1. Si-H cleavage reaction between F⁻(aq) and the Si(GeH3)F2-H cluster model of SiGe, with 3 extra explicit water molecules and 1 M etchant, via an associative route: ωB97M-V/C-PCM//B3LYP-D4 (remark: this method missed its lab check; no saddle was found, so a constrained structure stands in for it; in ωB97M-V/SMD it lies below a neighboring minimum, so is no barrier from that side) Gibbs energy of the first transition state relative to the separated reactants (Si-F forms, 25 °C) 40.5 kJ/mol
2. Ru [No. 194], silver as a solute on the (0001) face, unreconstructed, B-type step (close-packed, triangular microfacet) on the vicinal (01-19) surface, mean terrace width 10.5 Å, alternating A and B steps, one Ag per 8.1 Å of step edge: RPBE on rescaled PBEsol geometries (remark: not checked against measurements; a single point with large forces left, so relaxing it would change the energy) binding energy to the step (from its best terrace site to its best step site, positive if it gathers at steps) 0.28 eV, change in the step energy per length (on moving the Ag from the terrace to the step) -35 meV/Å, log10 of the ratio of its best step site's occupancy to its best terrace site's (dilute Boltzmann estimate at 25 °C) 4.8, log10 of the ratio of its best step site's occupancy to its best terrace site's (dilute Boltzmann estimate at 200 °C) 3.0, log10 of the ratio of its best step site's occupancy to its best terrace site's (dilute Boltzmann estimate at 400 °C) 2.1
3. bare β-Si3N4(0001), C atom (in C4H11NSi; bonded to 3 H and N; C-N 1.50 Å) of reacted SiMe3(NMe2) (split into C4H11NSi (on N and Si), H (on N) and CH3 (on Si)), coverage 0.67 per nm²: r²SCAN ΔSCF on r²SCAN+rVV10 geometries (remark: not checked against measurements; the surface is metastable, as it has a lower form; other products may be lower) core-level C 1s binding-energy shift (relative to C bonded to 3 H and N in gaseous SiMe3(NMe2)) 1.41 eV, initial-state part of the C 1s shift (relative to C bonded to 3 H and N in gaseous SiMe3(NMe2)) 2.64 eV, final-state (screening) part of the C 1s shift (relative to C bonded to 3 H and N in gaseous SiMe3(NMe2)) -1.23 eV
4. N on O's site in amorphous InGaZnO4 of low density (5.53 g/cm³), at an O site originally bonded to Ga at 1.83 Å, Zn at 1.98 Å, In at 2.16 Å, Zn at 2.49 Å: DFT-HSE06 (remark: a learned potential made the glass; not checked against measurements, and a related check on crystals missed; one site in one model) transition level above valence band (+1/-1) 1.46 eV
5. amorphous multicomponent oxide with In, Ga and Zn cations in a mole ratio of 2:2:1, O atom (bonded to 3 In and 1 Ga; 2.48 Å from the defect) at interstitial H (charge -1; as H on metal; nearest metals In at 1.8 Å, In at 2.0 Å, Ga at 2.8 Å, In at 3.1 Å and Zn at 3.2 Å): HSE06 on r²SCAN geometries (remark: such values missed their lab check; a learned potential made the glass; usually not the lowest form at this charge) quadrupole coupling C_Q of ¹⁷O -2.88 MHz
6. one K atom on free-standing monolayer 1H-NbS2 with one S vacancy in the upper face: r²SCAN+rVV10 on rev-vdW-DF2 geometries (remark: not checked against measurements; noisy, as this method makes the sheet falsely magnetic) barrier to pass through the sheet from where it lands (from above) 6.34 eV, barrier to pass through the sheet from where it lands (from below) 6.42 eV
7. amorphous multicomponent oxide with In, Ga and Zn cations in a mole ratio of 1:3:2, metal with a share of the trapped electrons at an O vacancy holding one H (charge -1; with two electrons trapped on metals): HSE06 ΔSCF on r²SCAN geometries (remark: not checked against measurements; a learned potential made the glass; without the cell's charged background, about 0.2 eV higher per unit of positive charge; some sites may ionize in a larger cell; some sites aren't minima in HSE06; some sites include a lasting rearrangement of the glass; most sites are probably less stable than at charge +1) core-level Ga 2p binding-energy shift (relative to its element's mean in the defect-free film, mean over 14 sites where that is Ga) -0.61 eV, core-level Ga 2p binding-energy shift (relative to its element's mean in the defect-free film, lowest of 14 sites where that is Ga) -1.42 eV, core-level Ga 2p binding-energy shift (relative to its element's mean in the defect-free film, highest of 14 sites where that is Ga) 0.08 eV
8. bare Si0.5Ge0.5(100), with buckled dimers (p(2×2)), Al atom (in C4H10Al; bonded to 2 C, and to Ge of the surface) of reacted AlEt3 (split into C4H10Al (on Ge) and C2H5 (on Si)), coverage 0.82 per nm²: r²SCAN ΔSCF on r²SCAN+rVV10 geometries (remark: not checked against measurements; one random arrangement of the alloy; other products may be lower) core-level Al 2p3/2 binding-energy shift (relative to Al bonded to 3 C in gaseous AlEt3) -0.91 eV, initial-state part of the Al 2p3/2 shift (relative to Al bonded to 3 C in gaseous AlEt3) 1.43 eV, final-state (screening) part of the Al 2p3/2 shift (relative to Al bonded to 3 C in gaseous AlEt3) -2.34 eV
9. elementary step SiHF3* + * → SiHF2* + F* on Rh(211): optB88-vdW//rev-vdW-DF2 (remark: the same calculation in rev-vdW-DF2 missed its lab check; it probably has a faster way to split; DFT didn't follow the whole path) activation barrier from the adsorbed reactant 0.66 eV, energy of the transition state relative to the gas-phase reactant 0.36 eV
10. beryllium- and hafnium-codoped wurtzite AlN, with 25% and 25% of cation sites occupied, respectively, no applied stress, one SQS realization with cell contents Al24Be12Hf12N48: DFT-r2SCAN (remark: not checked against measurements) lattice constant a 3.220 Å, lattice constant c 4.836 Å
11. Ag_Te defect in a free-standing 2H-MoTe2 monolayer: DFT-HSE06 (remark: such values missed their lab check) transition level above valence band (+1/0) 0.40 eV, transition level below conduction band (+1/0) 1.17 eV, transition level relative to the vacuum level (+1/0) -4.82 eV, transition level above valence band (0/-1) 1.01 eV, transition level below conduction band (0/-1) 0.56 eV, transition level relative to the vacuum level (0/-1) -4.21 eV
12. gas-phase reaction W(OMe)6 → WH(OMe)5 + HCHO: transition-state theory on r²SCAN-D4//PBE0-D3(BJ) (remark: not checked against measurements) log10 of the high-pressure rate constant in s⁻¹ (200 °C) -12.2, log10 of the high-pressure rate constant in s⁻¹ (300 °C) -7.7, log10 of the high-pressure rate constant in s⁻¹ (400 °C) -4.6
13. gas-phase dissociation TiCp2Cl2 → TiCp2Cl + Cl: r²SCAN-D4//ωB97X-D3(BJ) (remark: not checked against measurements) bond dissociation energy at 0 K 3.32 eV
14. cubic NiAs2, r2SCAN lattice parameters and atomic positions: r²SCAN + spin-orbit coupling product ρλ of resistivity and mean free path (constant mean free path) 36.7 ×10⁻¹⁶ Ω m²
15. aqueous oxidation of the Si-Si bond of SiH(OSiH3)(SiH3)-SiH3 (a cluster model of silicon's native oxide) by peracetic acid, 3 additional explicit water molecules, 1 M etchant, stepwise oxidation: ωB97M-V/C-PCM//B3LYP-D4 (remark: this method missed its lab check) Gibbs energy of the reactant complex relative to the separated reactants (25 °C) 34.6 kJ/mol, Gibbs energy of the first transition state relative to the separated reactants (Si-O forms and 2 H transfers, 25 °C) 78.0 kJ/mol, Gibbs energy of the intermediate relative to the separated reactants (adduct, 25 °C) 69.7 kJ/mol, Gibbs energy of the second transition state relative to the separated reactants (Si-O forms, Si-Si breaks and O-O breaks, 25 °C) 103.4 kJ/mol, Gibbs energy of the product complex relative to the separated reactants (25 °C) -502.2 kJ/mol
16. net deposition reaction MoCl5 (g) + 13⁄2 SiH2I2 (g) -> MoSi2 (s) + 5⁄4 SiCl4 (g) + 13⁄4 SiI4 (g) + 13⁄2 H2 (g): rev-vdW-DF2 (remark: this method missed its lab check, putting depositions too far uphill) electronic reaction energy -5.07 eV, reaction free energy with each gas at 1 bar (200 °C) -6.19 eV, reaction free energy with each gas at 1 bar (300 °C) -6.39 eV, reaction free energy with each gas at 1 bar (400 °C) -6.59 eV
17. neutral Xe atom interacting with a neutral La atom in vacuum, lowest-energy state found, μ > 0 for La(δ+) polarity: scalar-relativistic r²SCAN dipole moment (0.35 Å apart) -2.19 D, dipole moment (0.4 Å apart) -1.75 D, dipole moment (0.45 Å apart) -2.32 D, dipole moment (0.5 Å apart) 0.44 D, dipole moment (0.6 Å apart) 0.54 D, dipole moment (0.7 Å apart) -0.56 D
18. boundary in a bicrystal of MnP-type NiSi twinned on (201): DFT-r2SCAN shortest Ni-Ni distance 2.54 Å, shortest Ni-Si distance 2.20 Å, shortest Si-Si distance 2.40 Å
19. amorphous multicomponent oxide with In, Ga and Zn cations in a mole ratio of 3:1:2, In atom (bonded to 5 O; to 6 O without the defect; 2.29 Å from the defect) at an O vacancy holding one H (charge +1; as H on metal; the missing O was bonded to 3 In; nearest metals In at 2.0 Å, In at 2.3 Å, In at 2.5 Å, Zn at 3.6 Å and In at 3.7 Å): DFT-r2SCAN (remark: not checked against measurements; a learned potential made the glass; without the cell's charged background, about 0.2 eV higher per unit of positive charge; with the core hole its sign may differ) initial-state In 1s binding-energy shift (relative to its element's mean in the defect-free film) -0.45 eV, initial-state In 1s binding-energy shift (relative to the same atom without the defect) 0.21 eV
20. reaction Ir(EtCp)(cod)* → Ir(cod)* + (EtCp)* on Al/Ir-terminated IrAl(110), cod: 1,5-cyclooctadiene: harmonic transition-state theory on RPBE//rev-vdW-DF2 (remark: the saddle is mainly another motion than the bond's breaking; the reactant is unbound in this method, so this means little) log10 of the forward rate constant in s⁻¹ (200 °C) -2.8, log10 of the forward rate constant in s⁻¹ (300 °C) -0.1, log10 of the forward rate constant in s⁻¹ (400 °C) 1.8
21. a 3-atom Rh cluster on α-cristobalite SiO2(101) with 4.9 Si-CH3 per nm², unreacted with the surface: DFT-PBEsol (remark: the same calculation in r2SCAN+rVV10 missed its lab check; rests on an intact structure that is metastable against reacting with the surface) energy of the heaped or upright form less the flat-lying form -0.39 eV
22. gas-phase dissociation WOCl4(NHMe2) → WOCl3(NHMe2) + Cl: r²SCAN-D4//ωB97X-D3(BJ) (remark: not checked against measurements) bond dissociation energy at 0 K 2.57 eV
23. rutile TiO2, (110) film at 0% biaxial strain, space group I212121, the ideal rutile cell's axes a ≤ b, single domain at 0 K and fixed strain: DFT-PBEsol (remark: the same calculation in r2SCAN+rVV10 missed its lab check; its symmetry isn't settled; undoped rutile TiO2 comes out much too soft) permittivity between fields of ±1 MV/cm (normal to the film) 225, polarization induced by 1 MV/cm (normal to the film) 19.83 μC/cm², energy density stored at 1 MV/cm (normal to the film) 7.53 J/cm³
24. bare monoclinic ZrO2(-111), etch step *Zr + *OH + HBr(g) → *Zr-Br + H2O(g) (HBr turning OH into H2O; once the site has reacted with 1 HBr), 1.33 nm² cell: HSE06-D3(BJ)//r²SCAN+rVV10 (remark: not checked against measurements; other bonds change too) reaction energy (from the separated reactants to the separated products, at the best site found) -0.61 eV